First-principles data

| crystal | symmetry | functional | result |
|---|---|---|---|
| Li5US5 | C2/m, monoclinic | DFT (r2SCAN) | electron density-of-states effective mass 7.3 mₑ; conduction band effective density of states Nc at room temperature 4.9e+20 per cm³; energy separation to the next conduction band of the same spin 0.00 eV; hole DOS effective mass 29 mₑ; effective density of states for holes at room temperature 4e+21 per cm³; splitting between the top valence band and the next same-spin band 0.40 eV |
| Rb4Zn2SnGe | Amm2 | DFT (r2SCAN) | electron density-of-states effective mass 0.59 mₑ; conduction band effective density of states Nc at room temperature 1.1e+19 per cm³; energy of the next conduction band above the lowest one 0.30 eV; mh 1.4 mₑ; hole DOS effective mass 1.7 mₑ; effective density of states for holes at room temperature 5.6e+19 per cm³ |